Computed values

Crystal & System & Method & Remark & Result \\
\hline
ZnSe (110)/Ni$_{3}$Ge interface & - & DFT-r2SCAN & - & interface energy E$_{int}$ 1.57 J m⁻² \\
P-3m1 SrZn2P2(0001) on R-3m RbTbS2(0001) & - & r2SCAN+rVV10 & - & W$_{sep}$ 0.26 J m⁻²; shortest nearest-neighbor distance across the interface 3.60 Å; interface dipole (ID) 1.75 eV \\
Cu (001) on a BaO-terminated cubic perovskite-structured BaTiO$_{3}$ (001) substrate & - & r2SCAN+rVV10 with HSE06 band edges & - & n-type SBH 2.33 eV \\
Pnma NiGe(011) on P3121 BeF2(10-10) & - & r2SCAN+rVV10 with HSE06 band edges & this method failed a lab check: a barrier's change between two metals on one substrate & n-type SBH 3.23 eV; p-type SBH 7.83 eV \\
LaCd (110) deposited on WC (10$\bar{1}$0) & - & r2SCAN+rVV10 & - & W$_{sep}$ 3.07 J m⁻²; shortest nearest-neighbor distance across the interface 2.49 Å; work function difference (LaCd minus WC) -2.13 eV \\
SrZn$_{2}$P$_{2}$ (0001) deposited on tetragonal HfO$_{2}$ (101) & - & r2SCAN+rVV10 & - & W$_{sep}$ 0.83 J m⁻²; shortest nearest-neighbor distance across the interface 2.00 Å; interface dipole (ID) 0.26 eV \\
Mo (110) on a zircon-structured HfSiO$_{4}$ (101) substrate & - & r2SCAN+rVV10 & - & film–substrate separation 2.11 Å \\
Zr in place of Co at the interface of CoSi2(111) on Si(111), type B & 0.65×10¹⁴ per cm² & DFT-r2SCAN & another sort of site lies lower; the contact is strongly strained; an idealized interface; this method failed its lab check & E$_{seg}$ (relative to bulk CoSi$_{2}$) 0.28 eV \\
BAs (001)/FeB$_{4}$ interface & - & DFT-r2SCAN & - & interface energy E$_{int}$ 1.82 J m⁻² \\
a-B$_{0.7}$Ca$_{0.3}$O$_{1.35}$ deposited on 4H-SiC & - & r2SCAN with hybrid band edges & a learned potential made the glass; this method failed a lab check: barrier for electrons & CBO (B$_{0.7}$Ca$_{0.3}$O$_{1.35}$ relative to 4H-SiC) 1.731 eV \\
Zr$_{9}$S$_{2}$ (001)/hexagonal CdS (11$\bar{2}$0) interface & - & r2SCAN+rVV10 with HSE06 band edges & this method failed a lab check: a barrier's change between two metals on one substrate & n-type SBH -0.05 eV; p-type SBH 2.24 eV \\
a-Al$_{0.6}$Si$_{0.4}$O$_{1.7}$ deposited on GaN & - & DFT-r2SCAN & a learned potential made the glass & dielectric layer mass density 2.423 g/cm³; high-frequency dielectric constant of the insulator 2.313 \\